## SrO-terminated SrVO3(001) top electrode / P4mm PbTiO3(001) / SrO-terminated SrRuO3(001) bottom electrode stack in short circuit, 17 cation planes thick, ending in TiO2, cubic perovskite SrRuO3 and cubic perovskite SrVO3 strained to fit the film, abrupt single-domain model, polarized away from the top interface, reached by spontaneous reversal from the opposite polarity, planes counted from the interface that the polarization points away from
r2SCAN+rVV10 results
remark: not checked against measurements
mean cation Bader charge in cation plane 13: 2.31 e
mean cation Bader charge in cation plane 14: 1.44 e
mean cation Bader charge in cation plane 15: 2.31 e
mean cation Bader charge in cation plane 16: 1.43 e
mean cation Bader charge in cation plane 17: 2.28 e

## SrO-terminated SrMoO3(001) top electrode / P4mm PbTiO3(001) / SrO-terminated SrRuO3(001) bottom electrode stack in short circuit, 17 cation planes thick, ending in TiO2, cubic perovskite SrRuO3 and cubic perovskite SrMoO3 strained to fit the film, abrupt single-domain model, polarized away from the top interface, reached by spontaneous reversal from the opposite polarity, planes counted from the interface that the polarization points away from
r2SCAN+rVV10 results
remark: not checked against measurements
mean cation Bader charge in cation plane 13: 2.30 e
mean cation Bader charge in cation plane 14: 1.43 e
mean cation Bader charge in cation plane 15: 2.30 e
mean cation Bader charge in cation plane 16: 1.43 e
mean cation Bader charge in cation plane 17: 2.27 e